DFT results

Q: What does scalar-relativistic r2SCAN give for the tantalum–platinum neutral-atom pair in isolation (μ < 0 if Pt is δ−, lowest-energy electronic solution found)?
A: The net electric dipole at a pair distance of 0.45 Å is -1.28 D, the net electric dipole at a pair distance of 0.5 Å is -1.05 D, the net electric dipole at a pair distance of 0.6 Å is -3.35 D, the net electric dipole at a pair distance of 0.7 Å is -5.28 D, the net electric dipole at a pair distance of 0.8 Å is -2.33 D and the net electric dipole at a pair distance of 0.9 Å is -1.91 D.

Q: What does ωB97X-D3(BJ) give for gaseous Ni(SiH3)(acac) (acac: acetylacetonate)?
A: The magnitude of the dipole moment is 4.27 D.

Task: estimate the ωB97X-D3(BJ) result for gaseous IrH(MeCp)I.
Answer: magnitude of the dipole moment 5.99 D

Task: estimate the scalar-relativistic r2SCAN result for the magnesium–scandium neutral-atom pair in isolation (μ < 0 if Sc is δ−, lowest-energy electronic solution found).
Answer: net electric dipole at a pair distance of 2.8 Å 1.28 D

Q: What does scalar-relativistic r2SCAN give for the oxygen–sodium neutral-atom pair in isolation (μ < 0 if Na is δ−, lowest-energy electronic solution found)?
A: The net electric dipole at a pair distance of 0.7 Å is -0.98 D, the net electric dipole at a pair distance of 0.8 Å is -1.15 D, the net electric dipole at a pair distance of 0.9 Å is -1.29 D, the net electric dipole at a pair distance of 1 Å is -1.12 D, the net electric dipole at a pair distance of 1.1 Å is 1.60 D and the net electric dipole at a pair distance of 1.2 Å is 4.92 D.

Q: What does ωB97M-V without VV10//ωB97X-D3(BJ) give for gaseous Rh(hfac)(CO)2 (name: dicarbonyl(hexafluoroacetylacetonato)rhodium)?
A: The permanent electric dipole moment is 1.04 D.

Q: What does PBE0-D3(BJ) give for gaseous ZnH(SiH3)?
A: The total dipole moment is 0.27 D, the highest occupied molecular orbital eigenvalue, ε_HOMO is -7.34 eV, the theoretical ε_LUMO − ε_HOMO is 6.22 eV, the E_ZPVE is 79.2 kJ mol⁻¹, the standard entropy S° at 298 K is 276 J/(mol K) and the harmonic frequency of the strongest IR band is 1901 cm-1.

Q: What does ωB97X-D3(BJ) give for gaseous Mo(NH2)(CO)2(NO)?
A: The magnitude of the dipole moment is 3.03 D.